Simulation summary

With LDA (VWN), we obtain for MgO2Zn (R-3m) (remark: doubtful: it includes the strain energy of another functional's geometry) an energy difference ΔE with respect to the Cm phase of -13.77 meV/atom.
Calculations on wurtzite SiGe (P63mc) with r2SCAN (remark: doubtful: it includes the strain energy of another functional's geometry) yield an energy difference ΔE with respect to the Cm phase of 21.97 meV/atom.
Calculations on 2H-CGe with PET-OMat-S (machine-learned potential) yield an energy difference ΔE with respect to the Cm phase of -319.8 meV/atom.
Calculations on AlAs2Ga (P3m1) with PBEsol (remark: doubtful: it includes the strain energy of another functional's geometry) yield an energy difference ΔE with respect to the Cm phase of 0.03 meV/atom.